Compound	Symmetry	Case	Theory	Remark	Result
amorphous oxide with a metal composition of In:Ga:Zn = 3:2:1	-	O atom (bonded to 1 In and 2 Ga; 2.74 Å from the defect) at interstitial H (charge +1; as a hydroxyl; nearest metals Ga at 2.4 Å, In at 2.6 Å, Zn at 2.6 Å, Ga at 2.8 Å and In at 3.1 Å)	LAK on r2SCAN geometries	such values missed their lab check; a learned potential made the glass	oxygen-17 quadrupolar coupling C_Q -4.48 MHz
bixbyite indium(III) oxide	-	sodium substituting for indium, In site with C2 symmetry, neutral charge state, defect concentration 1 × 10²⁰ cm⁻³	r2SCAN + T-matrix and Boltzmann transport	this method missed its lab check	avg. phonon-defect scattering rate (ΔM only, f = 0.5 THz) 0.0098 ns⁻¹; avg. phonon-defect scattering rate (ΔM only, f = 1 THz) 0.15 ns⁻¹; avg. phonon-defect scattering rate (ΔM only, f = 1.5 THz) 0.69 ns⁻¹; avg. phonon-defect scattering rate (ΔM only, f = 2 THz) 2.0 ns⁻¹; avg. phonon-defect scattering rate (ΔM only, f = 3 THz) 9.5 ns⁻¹; avg. phonon-defect scattering rate (ΔM only, f = 4 THz) 33 ns⁻¹
underdense amorphous InGaZnO4 of density 5.24 g/cm³	-	O atom (bonded to 1 In, 1 Ga and 1 Zn; 3.01 Å from the defect) at interstitial H (charge -1; as H on metal; nearest metals Ga at 1.6 Å, In at 2.7 Å, Ga at 2.7 Å, Ga at 2.9 Å and Zn at 2.9 Å)	HSE06 on r2SCAN geometries	such values missed their lab check; a learned potential made the glass; usually not the lowest form at this charge	oxygen-17 quadrupolar coupling C_Q 5.20 MHz
cleavage of the SiHF-Si backbond by HF2⁻ in water on an edge of the H-capped Si10 cage model of Si(100)	-	associative attack at 1 molar etchant, with 3 more water molecules included explicitly	ωB97M-V/SMD//B3LYP-D4	this method missed its lab check; no saddle was found, so a constrained structure stands in for it	free energy of the Si–F bond-forming transition state TS1 relative to the isolated reactants at 25 °C 39.7 kJ/mol
SiO2/Al0.25Ga0.75N structure with polar interfaces	-	Ga atom (bonded to 4 N at 1.95 to 1.96 Å; 5.8 Å into the Al0.25Ga0.75N from the interface at the metal face (0001) of Al0.25Ga0.75N) in a stack	HSE06 ΔSCF	atoms' shifts narrowly missed their lab check; one small model of the interface	ΔE_B(Ga 2p) referenced to the average line position inside the Al0.25Ga0.75N 0.00 eV
amorphous oxide with a metal composition of In:Ga:Zn = 4:1:1	-	O atom (bonded to 3 In; 2.67 Å from the defect) at interstitial H (charge -1; as a hydroxyl; nearest metals In at 2.3 Å, Zn at 2.4 Å, In at 2.5 Å, Zn at 2.5 Å and In at 2.7 Å)	LAK on r2SCAN geometries	such values missed their lab check; a learned potential made the glass; it may ionize in a larger cell; metals trap two of the electrons, and in HSE06 such forms are almost never as stable as charge +1	oxygen-17 quadrupolar coupling C_Q 3.76 MHz
cubic NiSi2 (nickel disilicide)	Fm-3m, No. 225	B randomly substituted for Si, c = 2.9/100 per lattice site, or 4% relative to Si sites only	r2SCAN on PBEsol geometries	-	DOS at E_F 0.24 states/(eV atom)
cubic AlZr3	Pm-3m, No. 221	aluminum on the zirconium site	r2SCAN + dilute-defect thermodynamics	not checked against measurements	apparent activation energy of defect formation at 300 °C in the perfectly stoichiometric compound 0.86 eV; E_f^eff (300 °C, 0.2 at.% excess Al) 0.00 eV; E_f^eff (300 °C, 0.2 at.% excess Zr) 1.72 eV
rock salt AlN with La on 8.33% of the cation sites	-	stress-free, one quasi-random Al44La4N48 cell	r2SCAN+rVV10	this method missed its lab check	relative energy with respect to the wurtzite phase 446.2 meV per formula unit
reaction Ru(dmbd)(CO)3* → Ru(CH3C(CH)C(CH2)CH3)(CO)3* + H* on Ru(0001) precovered with 5.0 O per nm²	-	1.59 nm² cell, dmbd: 2,3-dimethylbutadiene	rev-vdW-DF2	this method missed its lab check on clean surfaces' barriers	barrier height from the adsorbed reactant to the transition state 0.97 eV; saddle-point energy with respect to the gaseous reactant -2.05 eV
MoO2Cl2 adsorbed on Mo(110) already carrying 14.3 Zn adatoms per square nanometre	-	supercell area of 1.12 nm²	rev-vdW-DF2	-	shortest Mo–Zn bond length between adsorbate and surface 2.66 Å; shortest Cl–Zn bond length between adsorbate and surface 2.46 Å; shortest O–Zn bond length between adsorbate and surface 2.06 Å; longest intra-adsorbate Mo-Cl bond length 2.65 Å; adsorbate Mo–O bond length 1.76 Å
amorphous In-Ga-Zn oxide (In:Ga:Zn = 1:3:2)	-	O atom (neighbours Ga at 1.89 Å (which has 3 O), Zn at 1.98 Å (4 O), Zn at 2.06 Å (5 O), Zn at 2.08 Å (5 O); 2.72 Å from the defect) at an O vacancy (charge 0; the missing O was bonded to 3 Ga; nearest metals Ga at 1.4 Å, Ga at 1.6 Å, Ga at 3.3 Å, Zn at 3.3 Å and Zn at 3.3 Å)	r2SCAN with half a core hole	such values missed their lab check; a learned potential made the glass	O K-edge absorption onset shift relative to the same atom without the defect -0.39 eV; O K-edge XANES centroid shift (same atom, with defect minus without) 0.01 eV